We ran rev-vdW-DF2 on the Va_Ga⁰ defect in orthorhombic ZrCuGa intermetallic in Imm2 (24-atom cell, μ_i = μ_i(pure element)) (remark: doubtful: it includes the strain energy of another functional's geometry) and found that its defect formation enthalpy ΔH_f is 2.8 eV. We ran PET-MAD-S 1.6 (machine-learned potential) on a neutral In vacancy (site 2 of 3) in In5P3Sb2 in C2 (30-atom cell, from the pure elements) and found that its defect formation enthalpy ΔH_f is 3.2 eV. When the Va_Cu⁰ defect (next to 2 Au and 6 Sn) in trigonal Au2Cu3InSn6 intermetallic in P-3m1 (36-atom cell, μ_i = μ_i(pure element)) is calculated with HSE06 (remark: doubtful: it includes the strain energy of another functional's geometry), the defect formation enthalpy ΔH_f is 0.3 eV. We ran PBEsol on a neutral Ti vacancy (site 1 of 4) in Ti9NbZn2 in P4/mmm (24-atom cell, from the pure elements) and found that its defect formation enthalpy ΔH_f is 2.2 eV. When the Va_P⁰ defect (next to 3 Hf and 6 Rh) in trigonal hafnium rhodium phosphide (HfRhP) in P31m (27-atom cell, μ_i = μ_i(pure element)) is calculated with HSE06 (remark: doubtful: it includes the strain energy of another functional's geometry), the defect formation enthalpy ΔH_f is 1.8 eV. When the Va_Zn⁰ defect (6-fold site) in hexagonal CaZn2 intermetallic in P6_3/mmc (36-atom supercell, Zn-rich conditions) is calculated with HSE06 (remark: doubtful: it includes the strain energy of another functional's geometry), the defect formation enthalpy ΔH_f is 1.5 eV. We ran PET-OMat-S+D3(BJ) (machine-learned potential) on a neutral V vacancy in VTe2H in R3m (28-atom cell, from the pure elements) and found that its defect formation enthalpy ΔH_f is 2.5 eV. We ran MACE-MPA-0 (machine-learned potential) on the Va_Co⁰ defect in cubic MnCoPtZn intermetallic in F-43m (32-atom cell, μ_i = μ_i(pure element)) and found that its defect formation enthalpy ΔH_f is 0.3 eV. When the Va_La⁰ defect in tetragonal lanthanum silver oxide (LaAg2O4) in I4_1/a (28-atom cell, μ_i = μ_i(pure element)) is calculated with PBEsol, the defect formation enthalpy ΔH_f is 10.1 eV. We ran PBEsol on a neutral Au-on-Mg antisite in SrMg2ScAu4 in R-3m (32-atom cell, from the pure elements) and found that its defect formation enthalpy ΔH_f is 0.4 eV. We ran OFR2 on the Sc_Hf⁰ defect in monoclinic scandium hafnium tantalum carbide (Sc2HfTaC4) in P2/m (32-atom cell, μ_i = μ_i(pure element)) (remark: doubtful: it includes the strain energy of another functional's geometry) and found that its defect formation enthalpy ΔH_f is 1.5 eV. When a neutral Cu vacancy in YCu2Sb2S2O4 in I4/mmm (44-atom cell, from the pure elements) is calculated with r²SCAN+D3(BJ), the defect formation enthalpy ΔH_f is 1.0 eV. We ran r²SCAN+rVV10 on the Pb_I⁰ defect (site 1 of 3) in triclinic Pb4AsI5 in P-1 (30-atom cell, μ_i = μ_i(pure element)) (remark: doubtful) and found that its defect formation enthalpy ΔH_f is 3.0 eV. We ran PBEsol on the Va_Si⁰ defect (next to 1 Mo, 5 Si and 4 W) in orthorhombic tungsten molybdenum silicide (W4MoSi10) in Immm (30-atom cell, μ_i = μ_i(pure element)) and found that its defect formation enthalpy ΔH_f is 2.9 eV. When the P_i⁰ defect in rhombohedral Y8ZnP3Te4 in R-3m (32-atom cell, μ_i = μ_i(pure element)) is calculated with WC (remark: doubtful: it includes the strain energy of another functional's geometry), the defect formation enthalpy ΔH_f is -1.4 eV. When the Ba_Cu⁰ defect in rhombohedral barium copper silicide (Ba3Cu3Si2) in R-3m (32-atom cell, μ_i = μ_i(pure element)) is calculated with r2SCAN, the defect formation enthalpy ΔH_f is 2.3 eV. When the Cd_Zn⁰ defect in tetragonal cadmium zinc oxide (CdZnO2) in P-4m2 (32-atom cell, μ_i = μ_i(pure element)) is calculated with SevenNet-l3i5 (machine-learned potential), the defect formation enthalpy ΔH_f is 0.9 eV. We ran r²SCAN+SOC on the Ti_Bi⁰ defect in tetragonal Ti7Bi intermetallic in I4/mmm (32-atom supercell, Bi-rich conditions) (remark: doubtful: it includes the strain energy of another functional's geometry) and found that its defect formation enthalpy ΔH_f is 0.8 eV. We ran r²SCAN+D3(BJ) on the Va_Ag⁰ defect in monoclinic strontium yttrium silver selenide (SrYAgSe3) in C2/m (36-atom cell, μ_i = μ_i(pure element)) and found that its defect formation enthalpy ΔH_f is 0.6 eV. We ran r2SCAN on the Va_Cu⁰ defect in orthorhombic Y5Co2Cu intermetallic in Fmmm (32-atom cell, μ_i = μ_i(pure element)) and found that its defect formation enthalpy ΔH_f is 1.3 eV. When the Sn_Se⁰ defect (next to 3 In and 1 Mg) in rhombohedral magnesium tin indium selenide (MgSnIn4Se8) in R3m (28-atom cell, μ_i = μ_i(pure element)) is calculated with HSE06 (remark: doubtful: it includes the strain energy of another functional's geometry), the defect formation enthalpy ΔH_f is 2.7 eV. When the Cu_i⁰ defect in rhombohedral gadolinium bismuth oxide (Gd6BiO12) in R-3 (38-atom cell, μ_i = μ_i(pure element)) is calculated with PBEsol, the defect formation enthalpy ΔH_f is -0.6 eV. When the Te_i⁰ defect in monoclinic magnesium cadmium mercury telluride (Mg2CdHg4Te7) in Cm (42-atom cell, μ_i = μ_i(pure element)) is calculated with WC (remark: doubtful: it includes the strain energy of another functional's geometry), the defect formation enthalpy ΔH_f is 1.1 eV. We ran r²SCAN+rVV10 on a neutral Cu interstitial in BaPbZr2O6 in Cm (30-atom cell, from the pure elements) and found that its defect formation enthalpy ΔH_f is 2.9 eV. When the Va_Au⁰ defect in hexagonal barium silver gold antimonide (Ba2AgAuSb2) in P-6m2 (24-atom cell, μ_i = μ_i(pure element)) is calculated with PBEsol, the defect formation enthalpy ΔH_f is 1.0 eV. We ran AM05 on the Te_Se⁰ defect (site 1 of 2) in tetragonal Zn6S2Se3Te in P-4m2 (24-atom cell, μ_i = μ_i(pure element)) (remark: doubtful: it includes the strain energy of another functional's geometry) and found that its defect formation enthalpy ΔH_f is 0.8 eV. When the Bi_Sc⁰ defect in tetragonal Sc2Sn3Bi intermetallic in I4_1/amd (24-atom cell, μ_i = μ_i(pure element)) is calculated with HSE06 (remark: doubtful: it includes the strain energy of another functional's geometry), the defect formation enthalpy ΔH_f is 2.7 eV. We ran r2SCAN on the Va_Ge⁰ defect in orthorhombic TlGeI3 in Pnma (40-atom cell, μ_i = μ_i(pure element)) and found that its defect formation enthalpy ΔH_f is 1.7 eV. When the Va_Te⁰ defect (site 3 of 3) in trigonal Mo2STe3 in P3m1 (24-atom cell, μ_i = μ_i(pure element)) is calculated with MS-B86bl (remark: doubtful: it includes the strain energy of another functional's geometry), the defect formation enthalpy ΔH_f is 2.3 eV. We ran HSE06 on the Zr_Sn⁰ defect (site 3 of 5) in rhombohedral ScZr4Ni5Sn5 intermetallic in R3m (45-atom cell, μ_i = μ_i(pure element)) (remark: doubtful: it includes the strain energy of another functional's geometry) and found that its defect formation enthalpy ΔH_f is 3.4 eV. When a neutral Tl-on-Cr antisite in BaTl2Cr2O8 in R-3m (26-atom cell, from the pure elements) is calculated with r²SCAN+rVV10, the defect formation enthalpy ΔH_f is 11.0 eV. When the Li_i⁰ defect in orthorhombic MoO3 (molybdenum(VI) oxide) in Pnna (32-atom supercell, Mo-rich conditions) is calculated with HSE06 (remark: doubtful: it includes the strain energy of another functional's geometry), the defect formation enthalpy ΔH_f is -2.1 eV.